DFT results

[r2SCAN meta-GGA] MoZn7 in Fm-3m, (110) surface: surface energy = 1.36 J/m²